DFT results

With r²SCAN, we obtain for Ag1 Au2 Ba1 In3 Y2 in Amm2 an average net Bader charge per Ba atom of 1.17 e, an average net Bader charge per Y atom of 1.72 e, an average net Bader charge per Ag atom of -0.81 e, an average net Bader charge per Au atom of -1.56 e and an average net Bader charge per In atom of -0.22 e.

With r2SCAN+rVV10, we obtain for Br2 Cd1 F1 Rb1 in P21/m an average net Bader charge per Rb atom of 0.88 e, an average net Bader charge per Cd atom of 1.17 e, an average net Bader charge per Br atom of -0.62 e and an average net Bader charge per F atom of -0.82 e.

Calculations on Bi1 O12 Sc6 in R-3 with r²SCAN yield an average net Bader charge per Bi atom of 2.66 e, an average net Bader charge per Sc atom of 2.12 e and an average net Bader charge per O atom of -1.28 e.

With r²SCAN, we obtain for As1 Fe4 Ni15 in P4/mmm an average net Bader charge per Fe atom of 0.53 e, an average net Bader charge per Ni atom of -0.13 e and an average net Bader charge per As atom of -0.24 e.